Simulation summary

When the initial uptake of tetrakis(ethylmethylamido)hafnium with no inhibitor on amorphous MoO₃ slab model of molybdenum native oxide with 4.1 OH/nm² compared to an amorphous SiO₂ slab with 4.1 OH/nm² (partial pressure of the precursor: 10 Pa) is calculated with transition-state theory on r2SCAN+rVV10 (no better than guessing on published processes) (remark: this method missed its lab check on sticking probabilities; first steps on ideal surfaces, not a film's selectivity; one patch of a glass that a learned potential made; the slab has a lower form; this approach missed its lab check on selectivity; uptake on SiO2 may be too high; uptake on oxidised Mo may be too high), the log₁₀(r(oxidised Mo)/r(SiO₂)), T = 150 °C is 0.0, the log₁₀(r(oxidised Mo)/r(SiO₂)), T = 250 °C is 0.0 and the log₁₀(r(oxidised Mo)/r(SiO₂)), T = 350 °C is 0.0.